We ran r²SCAN+rVV10 on the band of the symmetric N-C stretch of CH3 bonded to N (one mode per cell) at the reacting site after the step N-H* + Mo(NtBu)2(NMe2)2 → N-Mo(NtBu)2(NMe2)* + HNMe2 on β-Si₃N₄(0001) surface terminated with 6.0 NH₂ and 6.0 NH per nm² (1.5 nm² surface cell) (remark: such values missed their lab check in r2SCAN+rVV10; the product may have lower forms) and found that its harmonic normal-mode frequency is 975 cm⁻¹ and its harmonic wavenumber with deuterium substituted for hydrogen is 840 cm⁻¹.

We ran transition-state theory on r²SCAN+rVV10 on a single Ge adatom on W(100) (remark: this method missed its lab check on barriers; the slab's magnetism may be an artefact; the prefactor is assumed, and may be tenfold off) and found that its adatom-surface atom exchange rate per path at 25 °C is 2.5e-27 s⁻¹, its adatom-surface atom exchange rate per path at 100 °C is 2e-19 s⁻¹, its adatom-surface atom exchange rate per path at 250 °C is 2.1e-10 s⁻¹ and its adatom-surface atom exchange rate per path at 400 °C is 2.1e-05 s⁻¹.

We ran r²SCAN+rVV10 on wurtzite-type Al₀.₆₇Sc₀.₃₃N with zinc substituted on 8.33% and titanium on 8.33% of the cation sites (stress-free, one Al₂₄Sc₁₆Ti₄Zn₄N₄₈ SQS, most favourable unconstrained ferroelectric reversal path identified in a cell of 48 f.u.) (remark: not checked against measurements) and found that its polarization switching barrier is 39.1 meV per formula unit.

When the gas-phase ion-pair formation e⁻ + BMe2(Me-amd) → BMe2⁺ + Me-amd⁻ + e⁻ (Me-amd: N,N'-dimethylacetamidinato) is calculated with ωB97M-V//ωB97X-D3(BJ) (remark: not checked against measurements), the thermodynamic threshold energy at 0 K is 9.34 eV.

When a selenium divacancy in zinc-blende ZnSe (charge +2, atom: Se with 4 Zn at 2.38 to 2.53 Å, 4.0 Å from the defect) is calculated with r²SCAN ΔSCF (remark: such values missed their lab check, which had only other elements), the binding-energy shift of the Se 3d photoemission peak from its position in the defect-free material is 0.91 eV, the initial-state contribution to the Se 3d core-level shift relative to the perfect crystal is 0.92 eV and the screening contribution to the Se 3d binding-energy shift with respect to the pristine crystal is -0.01 eV.

When NO on an initially clean (100) surface of MgO (molecularly adsorbed at 0.71 per nm²) is calculated with r²SCAN+rVV10 (remark: not checked against measurements), the adsorption energy, negative when adsorption is favourable is -0.36 eV.

When the recoil ejection of GeF from the surface of fluorinated rutile GeO2(110), with 5.6 terminal F and 5.6 bridging F per nm² (Ge at z_top − 1.96 Å (z_top = highest atom), GeF kicked as one unit along the outward normal with its shared ligands, bonded to the surface via 4 Ge-O, 1 Ge-F and 1 F-Ge, A = 1.07 nm², T = 0 K) is calculated with r²SCAN molecular dynamics (remark: not checked against measurements; it passes close to another atom; the threshold for a recoil of one of its atoms alone could be quite different), the threshold recoil energy at which the Ge leaves as GeF₂ is 17.6 eV.

When interfacial Cu in the Ru(0001)/β-Si₃N₄(0001) coincidence-lattice supercell (solute coverage 1 atom per 1.58 nm², 25:3 coincidence cell, 30° rotation, Si₃N₄ strained 2.6% and 2.6%) is calculated with RPBE (remark: the same calculation in r2SCAN missed its lab check; an idealized interface, with no sites tried inside the Si3N4; the fracture surfaces are metastable; includes a transfer of charge that parted faces wouldn't have), the change in Griffith work of interfacial separation per solute atom (Rice-Wang, negative if embrittling), solute on the Si₃N₄ fracture surface is 0.64 eV.